* reaction Ru(C6H6)* + O* → Ru* + cyclo[CH(O)CHCHCHCHCH]* on Ru(0001): harmonic transition-state theory on r2SCAN+rVV10//rev-vdW-DF2 (remark: the same calculation in rev-vdW-DF2 missed its lab check on barriers; the saddle is only one stage's, and another may be higher; the barrier may be too low, as DFT didn't follow the whole path; DFT didn't follow the whole path) log10 of the forward rate constant in site⁻¹ s⁻¹ at 200 °C and unit coverages -13.7, log10 of the forward rate constant in site⁻¹ s⁻¹ at 300 °C and unit coverages -9.4, log10 of the forward rate constant in site⁻¹ s⁻¹ at 400 °C and unit coverages -6.4, common logarithm of the rate constant of the back reaction in s⁻¹ per site, at 300 °C and unit coverages 0.6
* reaction Rh(chd)* → Rh(cyclo[CH2CHCHCHCHCH])* + H* on Rh(111), chd: 1,3-cyclohexadiene: harmonic transition-state theory on optB88-vdW//rev-vdW-DF2 (remark: the same calculation in rev-vdW-DF2 missed its lab check on barriers) log10 of the rate constant of the forward reaction in s⁻¹ at 200 °C 6.2, log10 of the rate constant of the forward reaction in s⁻¹ at 300 °C 7.2, log10 of the rate constant of the forward reaction in s⁻¹ at 400 °C 7.9, common logarithm of the rate constant of the back reaction in s⁻¹ per site, at 300 °C and unit coverages 3.9
* MoCl5* + H* → MoCl4* + HCl* on Mo(110) (10.7 H/nm² precoverage), A = 1.12 nm²: harmonic transition-state theory on RPBE//rev-vdW-DF2 (remark: the layer rearranges into a higher form than its reference, and a lower one may exist; an adsorbed state may be short-lived; it may split as it lands; a ligand has nearly left the adsorbed molecule; only an estimate, as no saddle converged; may be too fast, as any rise to the separated fragments isn't counted) log10 of the forward rate constant in site⁻¹ s⁻¹ at 200 °C and unit coverages -4.0, log10 of the forward rate constant in site⁻¹ s⁻¹ at 300 °C and unit coverages -1.0, log10 of the forward rate constant in site⁻¹ s⁻¹ at 400 °C and unit coverages 1.2
* surface reaction Al(CH2CHCH2)(CH3)2_ads → Al(CH2CHCH2)(CH3)_ads + CH3_ads at the Al/Ir-terminated (110) surface of IrAl: harmonic transition-state theory on RPBE//rev-vdW-DF2 (remark: close to its periodic image, so may depend on the cell's size) log10 of the rate constant of the forward reaction in s⁻¹ at 200 °C 9.3, log10 of the rate constant of the forward reaction in s⁻¹ at 300 °C 10.0, log10 of the rate constant of the forward reaction in s⁻¹ at 400 °C 10.5, common logarithm of the rate constant of the back reaction in s⁻¹ per site, at 300 °C and unit coverages 6.3, base-10 logarithm of the reactive sticking coefficient at 300 °C 0.0